formula	system	theory	remark	result
perovskite SrTiO3 with 1 Ba for Sr in 4 formula units	(001) film clamped to the lattice of LaNiO3, space group Cmm2, pseudocubic axes a ≤ b	DFT (PBEsol)	not checked against measurements; for one orientation of the dopants; the cell is polar, so this may be a frozen ferroelectric's response; omits the quantum motion that keeps real SrTiO3 non-polar; includes local shifts around the defects	ionic polarization calculated from formal charges 27.8 μC/cm²
gas-phase DEA reaction SiFClBr + e⁻ → SiClBr⁻ + F	-	PBE0-D3(BJ)//ωB97X-D3(BJ)	not checked against measurements	thermochemical threshold at 0 K 3.20 eV
Al(111) with adsorbed AlCl3 and no other surface species or termination layer	molecular adsorption, coverage 0.91 nm⁻²	r2SCAN+rVV10	-	work function shift upon adsorption 0.70 eV
clean (0001) surface of ruthenium	reaction RuO4 → RuO3* + O* at a full inhibitor layer of aniline (bound by aniline → C6H6N* + ½ H2; 1.9 per nm²), lateral cell area 1.57 nm², under 10 Pa of gas	transition-state theory on r2SCAN+rVV10	not checked against measurements; an upper limit; with estimated vibrations	log10 of the reactive sticking probability at 250 °C 0.0
InGaZnO4 (amorphous, low density, 5.53 g/cm³)	H atom (of a hydroxyl; nearest O at 0.976 and 2.13 Å; its O has Ga at 1.95 Å (which has 4 O), Ga at 2.17 Å (5 O), Zn at 2.20 Å (5 O)) at interstitial H (charge +1; as a hydroxyl; nearest metals Ga at 2.4 Å, Ga at 2.6 Å, Zn at 2.6 Å, Zn at 2.9 Å and Ga at 3.0 Å)	HSE06 on r2SCAN geometries	such values missed their lab check, which had only other elements; a learned potential made the glass	C_Q(²H) 0.269 MHz; ηQ 0.04
amorphous gallium-zinc oxide (1:1 Ga:Zn)	O atom (bonded to 1 Ga and 3 Zn; 2.99 Å from the defect) at interstitial H (charge +1; as a hydroxyl; nearest metals Ga at 2.4 Å, Ga at 2.6 Å, Zn at 2.6 Å, Zn at 2.6 Å and Zn at 2.6 Å)	r2SCAN meta-GGA	such values missed their lab check; a learned potential made the glass; includes a lasting rearrangement of the glass	¹⁷O quadrupolar coupling constant C_Q 3.44 MHz; ηQ 0.48
a free-standing (0001) film of 8 cation layers cut from α (corundum, R-3c) Al2O3	indexed on a 4.8 × 4.8 × 13.0 Å cell, with 2 HF taken up on each face per 20 Å² cell	r2SCAN+rVV10	not checked against measurements; sensitive to the arrangement of H	effective coordination number (ECN) in cation layer 1, counting from the face with higher E_vac 5.0; effective coordination number (ECN) in cation layer 2, counting from the face with higher E_vac 5.9; effective coordination number (ECN) in cation layer 3, counting from the face with higher E_vac 5.8; effective coordination number (ECN) in cation layer 4, counting from the face with higher E_vac 5.8; effective coordination number (ECN) in cation layer 5, counting from the face with higher E_vac 5.8; effective coordination number (ECN) in cation layer 6, counting from the face with higher E_vac 5.8
tetragonal (P42/nmc) Hf0.5Zr0.5O2 with Gd on 6.25% of the cation sites, Ga on 6.25% of the cation sites and compensating vacancies on 3.12% of the O sites	stress-free, one quasi-random Hf14Zr14Gd2Ga2O62 cell	r2SCAN+rVV10	-	ECN of Ga 4.1; average bond length lav of Ga 1.891 Å; ECN of O 3.3; average bond length lav of O 2.134 Å
substitutional Ir on the Ti site in amorphous Ti35Al15N50	mean of the per-site values	r2SCAN meta-GGA	a learned potential made the glass	Ir Bader charge 0.04 e; QTAIM atomic volume of Ir 19.5 Å³; m_Ir 0.0 μB; distance between Ir and the closest atom 2.03 Å
clean (110) surface of molybdenum	reaction Mo(CO)6 → Mo(CO)5* + CO* at a full inhibitor layer of aniline (bound by aniline → C6H6N* + ½ H2; 2.6 per nm²), lateral cell area 1.54 nm², under 10 Pa of gas	transition-state theory on rev-vdW-DF2//r2SCAN+rVV10	not checked against measurements; with estimated vibrations	log10 of the net turnover frequency in s⁻¹ at 150 °C, neglecting competing reactions -15.1; log10 of the net turnover frequency in s⁻¹ at 250 °C, neglecting competing reactions -12.9; log10 of the net turnover frequency in s⁻¹ at 350 °C, neglecting competing reactions -11.5
gas-phase abstraction Al(CH3CH(CH3)O)(CH3)2 + OH → Al(CH3CH(CH2)O)(CH3)2 + H2O	-	ωB97X-D3(BJ)	-	reaction entropy change ΔS at 298 K and a pressure of 1 bar 5.5 J/(mol K); ΔZPVE from reactants to products -5.5 kJ mol⁻¹
gaseous OsF2	name: osmium difluoride	ωB97X-D3(BJ)	-	harmonic vibrational frequency of mode 1 of 4 (ascending order) 151 cm^-1; harmonic vibrational frequency of mode 2 of 4 (ascending order) 152 cm^-1; harmonic vibrational frequency of mode 3 of 4 (ascending order) 656 cm^-1; harmonic vibrational frequency of mode 4 of 4 (ascending order) 662 cm^-1